At the r2SCAN meta-GGA level, an O atom (bonded to 2 In and 2 Zn; 3.30 Å from the defect) at an O vacancy (charge 0; the missing O was bonded to 2 In and 2 Zn; nearest metals In at 1.6 Å, In at 1.9 Å, Zn at 2.3 Å, Zn at 2.7 Å and Zn at 2.9 Å) in amorphous In-Ga-Zn-O (In:Ga:Zn = 5:1:6) (remark: not checked against measurements; a learned potential made the glass; with the core hole its sign may differ) shows an initial-state ΔBE(O 1s) vs. the O mean in the defect-free film of -0.17 eV and an O 1s BE shift (initial state only, same atom, defective minus pristine) of -0.19 eV.
At the r2SCAN meta-GGA level, an O atom (bonded to 3 In and 1 Ga; 3.80 Å from the defect) at interstitial H (charge +1; as a hydroxyl; nearest metals In at 2.7 Å, Zn at 2.7 Å, Zn at 2.8 Å, In at 2.8 Å and In at 2.9 Å) in amorphous In-Ga-Zn-O (In:Ga:Zn = 4:1:1) (remark: not checked against measurements; a learned potential made the glass; without the cell's charged background, about 0.2 eV higher per unit of positive charge; with the core hole its sign may differ) shows an initial-state ΔBE(O 1s) vs. the O mean in the defect-free film of 0.48 eV and an O 1s BE shift (initial state only, same atom, defective minus pristine) of 0.15 eV.
According to r2SCAN meta-GGA, an O atom (bonded to 2 In and 1 Ga; 2.53 Å from the defect) at interstitial H (charge -1; as H on metal; nearest metals In at 1.7 Å, Ga at 2.7 Å, In at 2.8 Å, Ga at 2.8 Å and Ga at 3.4 Å) in amorphous oxide of In and Ga in the atomic ratio 1:1 (remark: not checked against measurements; a learned potential made the glass; usually not the lowest form at this charge; without the cell's charged background, about 0.2 eV higher per unit of positive charge; with the core hole its sign may differ) has an initial-state ΔBE(O 1s) vs. the O mean in the defect-free film of 0.10 eV and an O 1s BE shift (initial state only, same atom, defective minus pristine) of 0.28 eV.
According to r2SCAN meta-GGA, an O atom (bonded to 2 In and 2 Zn; 2.57 Å from the defect) at interstitial H (charge +1; as a hydroxyl; nearest metals Zn at 2.4 Å, In at 2.7 Å, In at 2.7 Å, In at 2.8 Å and Zn at 2.9 Å) in amorphous In-Ga-Zn oxide (In:Ga:Zn = 2:1:2) (remark: not checked against measurements; a learned potential made the glass; without the cell's charged background, about 0.2 eV higher per unit of positive charge; with the core hole its sign may differ) has an initial-state ΔBE(O 1s) vs. the O mean in the defect-free film of -0.29 eV and an O 1s BE shift (initial state only, same atom, defective minus pristine) of -0.19 eV.
According to r2SCAN meta-GGA, an O atom (bonded to 1 In and 2 Ga; 2.69 Å from the defect) at an O vacancy holding one H (charge +1; as H on metal; the missing O was bonded to 3 Ga; nearest metals Ga at 1.9 Å, Ga at 1.9 Å, Ga at 2.6 Å, In at 3.2 Å and Ga at 3.3 Å) in amorphous oxide of In and Ga in the atomic ratio 1:2 (remark: not checked against measurements; a learned potential made the glass; without the cell's charged background, about 0.2 eV higher per unit of positive charge; with the core hole its sign may differ) has an initial-state ΔBE(O 1s) vs. the O mean in the defect-free film of 0.11 eV and an O 1s BE shift (initial state only, same atom, defective minus pristine) of -0.09 eV.
At the r2SCAN meta-GGA level, an O atom (bonded to 1 In and 2 Ga; 2.71 Å from the defect) at an O vacancy holding one H (charge +1; as H on metal; the missing O was bonded to 1 In and 2 Ga; nearest metals Ga at 1.7 Å, Ga at 2.1 Å, In at 2.5 Å, Ga at 3.0 Å and Zn at 3.6 Å) in amorphous In-Ga-Zn-O (In:Ga:Zn = 3:2:1) (remark: not checked against measurements; a learned potential made the glass; without the cell's charged background, about 0.2 eV higher per unit of positive charge; with the core hole its sign may differ) shows an initial-state ΔBE(O 1s) vs. the O mean in the defect-free film of -0.26 eV and an O 1s BE shift (initial state only, same atom, defective minus pristine) of -0.13 eV.
At the r2SCAN meta-GGA level, an O atom (bonded to 4 In; 2.68 Å from the defect) at an O vacancy holding one H (charge +1; as H on metal; the missing O was bonded to 4 In; nearest metals In at 2.1 Å, In at 2.2 Å, In at 2.2 Å, In at 2.4 Å and In at 3.8 Å) in amorphous oxide of In and Zn in the atomic ratio 5:1 (remark: not checked against measurements; a learned potential made the glass; includes a lasting rearrangement of the glass; without the cell's charged background, about 0.2 eV higher per unit of positive charge; with the core hole its sign may differ) shows an initial-state ΔBE(O 1s) vs. the O mean in the defect-free film of 0.06 eV and an O 1s BE shift (initial state only, same atom, defective minus pristine) of 0.07 eV.
According to r2SCAN meta-GGA, an O atom (neighbours Zn at 1.90 Å (which has 3 O), Zn at 2.01 Å (4 O), Zn at 2.02 Å (4 O), Zn at 2.04 Å (4 O); 2.41 Å from the defect) at an O vacancy (charge +2; the missing O was bonded to 4 Zn; nearest metals Zn at 1.9 Å, Zn at 2.1 Å, Zn at 2.4 Å, Zn at 2.9 Å and Zn at 2.9 Å) in amorphous oxide of In and Zn in the atomic ratio 1:3 (remark: not checked against measurements; a learned potential made the glass; without the cell's charged background, about 0.2 eV higher per unit of positive charge; with the core hole its sign may differ) has an initial-state ΔBE(O 1s) vs. the O mean in the defect-free film of 0.33 eV and an O 1s BE shift (initial state only, same atom, defective minus pristine) of 0.81 eV.
According to r2SCAN meta-GGA, an O atom (bonded to 4 In; 2.74 Å from the defect) at interstitial H (charge -1; as H on metal; nearest metals In at 1.8 Å, In at 2.1 Å, In at 2.8 Å, In at 2.9 Å and In at 3.5 Å) in amorphous oxide of In and Ga in the atomic ratio 3:1 (remark: not checked against measurements; a learned potential made the glass; usually not the lowest form at this charge; without the cell's charged background, about 0.2 eV higher per unit of positive charge; with the core hole its sign may differ) has an initial-state ΔBE(O 1s) vs. the O mean in the defect-free film of 0.25 eV and an O 1s BE shift (initial state only, same atom, defective minus pristine) of 0.22 eV.
According to r2SCAN meta-GGA, an O atom (bonded to 3 In and 1 Zn; 3.90 Å from the defect) at an O vacancy holding two H (charge +2; as one H on metal and a hydroxyl; the missing O was bonded to 2 Ga and 1 Zn; nearest metals Ga at 1.8 Å, Zn at 1.9 Å, Ga at 2.8 Å, Ga at 3.2 Å and In at 3.5 Å) in amorphous In-Ga-Zn oxide (In:Ga:Zn = 10:1:1) (remark: not checked against measurements; a learned potential made the glass; without the cell's charged background, about 0.2 eV higher per unit of positive charge; with the core hole its sign may differ) has an initial-state ΔBE(O 1s) vs. the O mean in the defect-free film of -0.40 eV and an O 1s BE shift (initial state only, same atom, defective minus pristine) of 0.06 eV.
According to r2SCAN meta-GGA, an O atom (bonded to 3 In; 3.12 Å from the defect) at interstitial H (charge +1; as a hydroxyl; nearest metals In at 2.5 Å, In at 2.6 Å, In at 2.6 Å, In at 3.0 Å and In at 3.4 Å) in amorphous In2O3 (remark: not checked against measurements; a learned potential made the glass; without the cell's charged background, about 0.2 eV higher per unit of positive charge; with the core hole its sign may differ) has an initial-state ΔBE(O 1s) vs. the O mean in the defect-free film of -0.59 eV and an O 1s BE shift (initial state only, same atom, defective minus pristine) of 0.04 eV.
According to r2SCAN meta-GGA, an O atom (bonded to 2 Ga and 1 Zn; 3.44 Å from the defect) at interstitial H (charge -1; as H on metal; nearest metals Zn at 1.6 Å, Ga at 1.8 Å, Ga at 2.9 Å, Zn at 3.1 Å and Zn at 3.2 Å) in amorphous oxide of Ga and Zn in the atomic ratio 2:1 (remark: not checked against measurements; a learned potential made the glass; usually not the lowest form at this charge; without the cell's charged background, about 0.2 eV higher per unit of positive charge; with the core hole its sign may differ) has an initial-state ΔBE(O 1s) vs. the O mean in the defect-free film of 0.19 eV and an O 1s BE shift (initial state only, same atom, defective minus pristine) of 0.18 eV.